r2SCAN on HSE06 geometries gives a carbon–germanium defect pair (C$_{\mathrm{O}}$–Ge$_{\mathrm{Zr}}$) in m-ZrO$_2$ (charge +1, spin 1/2, on the O site with 4 Zr at a mean 2.21 Å, about C1 symmetry, nucleus: Zr with 7 O at 2.01 to 2.43 Å, 3.39 Å from the atom with the most spin) (remark: this charge is never the stable one; the isotropic part lacks core polarization; in a test radical the isotropic part was over 25% off the all-electron value) an axial hyperfine parameter b of ⁹¹Zr (defined by A∥ = a + 2b) of -1.73 MHz.